Simulation summary

Calculations on orthorhombic Zr4Ti2NbBi (space group Amm2) with DFT (r2SCAN) yield a mean nearest-neighbour (NN) distance of zirconium for a coordination number of 10 of 3.081 Å.

With DFT (r2SCAN), we obtain for orthorhombic ordered Hf0.5Zr2.5In4 (space group Cmmm) a mean nearest-neighbour (NN) distance of zirconium for a coordination number of 10 of 3.124 Å.

Calculations on orthorhombic ordered Zr0.75Ti0.25Ni2 (space group Immm) with DFT (r2SCAN) yield a mean nearest-neighbour (NN) distance of zirconium for a coordination number of 10 of 2.657 Å.

With r2SCAN+D3(BJ), we obtain for monoclinic ZrNi2Te3 (space group P21/m) a mean nearest-neighbour (NN) distance of zirconium for a coordination number of 10 of 2.886 Å.

With DFT (r2SCAN), we obtain for orthorhombic ZrTi5NbBi (space group Amm2) a mean nearest-neighbour (NN) distance of zirconium for a coordination number of 10 of 2.980 Å.

Calculations on monoclinic ordered Hf0.25Zr0.25Ti1.5Pd2InSb (space group C2) with hybrid DFT (HSE06) yield a mean nearest-neighbour (NN) distance of zirconium for a coordination number of 10 of 2.952 Å and a mean nearest-neighbour (NN) distance of hafnium for a coordination number of 10 of 2.947 Å.